Calculated properties

At the r2SCAN+rVV10 level, the band of the Mo-O stretch of O bonded to Mo and two W (mixed with the symmetric W-O stretch of O bonded to Mo and two W; one mode per cell) at the reacting site after the step MoO2Cl2 → MoO2Cl* + Cl* on clean (110) surface of tungsten (1.1 nm² cell) (remark: not checked against measurements; the product may have lower forms) shows an infrared intensity (per cell, field normal to the surface) of 0.0 km/mol.
According to RPBE//rev-vdW-DF2, CH3CH(CH2)CH3 adsorbed on Al-terminated θ-CuAl2(001) precovered with 2.7 (Cp) per nm² (1.83 nm² cell) (remark: the same calculation in rev-vdW-DF2 missed its lab check on clean surfaces; the layer rearranges into a higher form than its reference, and a lower one may exist) has a formation energy (against CH4(g) and H2(g)) of 4.35 eV.
According to RPBE//r2SCAN+rVV10, the etch step (*Ge)(*Si)(*SiH)GeH + HF(g) → (*Ge)(*SiH)GeHF + *SiH (HF breaking the Ge-Si back bond) on H-terminated Si0.5Ge0.5(100)-(2×1) with one H per dimer atom (at the Ge that starts bonded to H at 1.54, Si at 2.40, Si at 2.46 and Ge at 2.44 Å, whose 2.40 Å bond breaks, 1.22 nm² cell) (remark: r2SCAN+rVV10 missed its lab check on barriers; one random arrangement of the alloy) has an activation barrier (from the adsorbed state) of 1.78 eV, a transition-state energy (relative to the separated reactants) of 1.82 eV, a reverse barrier of 1.30 eV and an overall barrier (largest rise from any state to a later one) of 1.82 eV.
At the LDA on PBEsol geometries level, non-crystalline Ru35Mo65 (melt-quenched) (remark: not fully relaxed; a learned potential made the glass) shows a density of states at the Fermi level of 0.92 states/(eV atom).
At the r2SCAN meta-GGA level, an O atom (bonded to 2 In and 1 Ga; 3.06 Å from the defect) at interstitial H (charge +1; as a hydroxyl; nearest metals In at 2.5 Å, Ga at 2.7 Å, In at 2.7 Å, In at 2.8 Å and Ga at 2.9 Å) in amorphous ternary oxide containing indium and gallium in a mole ratio of 1 to 1 (remark: such values missed their lab check; a learned potential made the glass) shows a quadrupole coupling C_Q of ¹⁷O of 4.82 MHz and a field-gradient asymmetry η of 0.64.
According to HSE06 hybrid DFT, a Si vacancy with added 4 H near the interface of pseudomorphic Si0.75Ge0.25 on Si(001) (3.4 Å into the Si from interface 1) (remark: one site in one model) has a net spin moment (charge state 0) of 0.00 μB.
At the r2SCAN+rVV10 with HSE06 band edges level, the Sn_Ge defect in ordered GeSe0.75S0.25 in No. 2 (an ordered alloy, on the 2i site with 1 S + 2 Se neighbours at a mean 2.53 Å, in the growth that favours it most, with chemical potentials relative to the elements of -0.47 eV for Sn and 0 eV for Ge) (remark: not checked against measurements) shows a formation energy with Fermi level at valence band top (charge 0) of -0.03 eV and a formation energy with Fermi level in mid gap of -0.03 eV.
According to rev-vdW-DF2, a bilayer of GaSe-type Ga2SSe (Se-Ga-Ga-S from the bottom) on SnS2 in AbC AccA stacking (sites lettered from the bottom, anions in capitals, strained to a common lattice) (remark: not checked against measurements) has a valence band maximum relative to the vacuum above of -6.245 eV and a conduction band minimum relative to the vacuum above of -5.582 eV.
According to binary-encounter-Bethe (BEB) theory on G0W0 levels//ωB97X-D3(BJ), gaseous Nb(NtBu)(OH)3 (name: (tert-butylimido)trihydroxoniobium) (remark: not checked against measurements) has a total electron-impact ionization cross section at 10 eV of 0.108 Å², a total electron-impact ionization cross section at 12 eV of 0.715 Å², a total electron-impact ionization cross section at 15 eV of 3.17 Å², a total electron-impact ionization cross section at 20 eV of 8.54 Å², a total electron-impact ionization cross section at 30 eV of 16.2 Å² and a total electron-impact ionization cross section at 50 eV of 22.9 Å².
According to PBEsol (partly with r2SCAN force constants) + T-matrix and Boltzmann transport, the P_O defect in α-gallium oxide in No. 167 (charge +5, P relaxed off the site, like an interstitial beside a vacancy, no free-carrier scattering, averaged over directions) (remark: the same calculation in r2SCAN missed its lab check on dopants that give free carriers; the defect's scattering is probably a little low) has a lattice thermal conductivity at 300 K (1e17 defects/cm³) of 15.2 W/(m K), a lattice thermal conductivity at 300 K (1e18 defects/cm³) of 15.1 W/(m K), a lattice thermal conductivity at 300 K (1e19 defects/cm³) of 13.9 W/(m K), a lattice thermal conductivity at 300 K (1e20 defects/cm³) of 9.36 W/(m K) and a lattice thermal conductivity at 300 K (1e21 defects/cm³) of 4.17 W/(m K).
According to harmonic transition-state theory on rev-vdW-DF2, the SiI3-elimination step cyclo[C(CH3)(SiI3)CHCHCHCH]* → (MeCp)* + SiI3* on an Si-terminated HfSi(210) slab (cell axes ordered b < c < a) (remark: this method missed its lab check on barriers; it probably has a faster way to split; further bonds break past the saddle) has a log10 of the reaction probability per collision from the gas (300 °C) of 0.0.
According to ωB97M-V//ωB97X-D3(BJ), the gas-phase dissociation CoH(cod)⁺ (rearranged) → Co(cod)⁺ + H (cod: 1,5-cyclooctadiene) (remark: not checked against measurements; the double hybrid and the other functionals disagree; a ground state's spin is unsure; spin-contaminated) has a dissociation energy at 0 K of 1.60 eV.
According to DFT (PBEsol), the band of the antisymmetric B-Cl stretch of Cl bonded to B (one mode per cell) at the reacting site after the step BCl3(g) → BCl2* + Cl* (at two bonded surface atoms (bare Si and bare Si)) on otherwise H-covered Si(110) (1.3 nm² cell) (remark: not checked against measurements; the product may have lower forms; rough, from few k-points) has an infrared intensity (per cell, summed over both in-plane directions) of 280 km/mol.
At the r2SCAN+rVV10 level, the removal of one surface atom as IrBr3(g) on Br-covered Ir(100) at a coverage of 10.2 Br atoms/nm², starting from the clean surface (1.18 nm² cell) (remark: not checked against measurements; an upper bound) shows a removal energy (at the easiest site found, with any ligands taken from the surface) of 3.42 eV.
At the r2SCAN meta-GGA level, an In atom (bonded to 6 O at 2.09 to 2.56 Å) in amorphous In-Ga-Zn-O (In:Ga:Zn = 10:1:1) (defect-free, quenched sample 7) (remark: such values missed their lab check, which had only other elements; a learned potential made the glass) shows a quadrupole coupling C_Q of ¹¹⁵In of 183 MHz and a field-gradient asymmetry η of 0.67.
According to HSE06 hybrid DFT, C-substituted m-phase ZrO2 (P21/c) with an anion-site C fraction of 3.12% and a compensating O-vacancy fraction of 3.12% (stress-free, Zr32C2O60 cell) (remark: not checked against measurements) has a calculated band gap (counting any defect levels) of 3.47 eV.